Task: estimate the HSE result for a near-interface dangling-bond defect on a Si atom bonded to three C atoms, in SiO<sub>2</sub> on the polar (0001)/(000-1) surfaces of 4H-SiC (0.8 Å into the 4H-SiC from interface 1, the Si face, (0001), of 4H-SiC against SiO2, total charge 0, reaction: Si-H → bare Si + H in a nearby bond) (remark: one path at one site in one model; the bonds that change differ from those named; an end point may not be fully relaxed; the path dips below its end; this method missed its lab check).
Answer: energy of the final state relative to the neutral passivated site alone 2.2 eV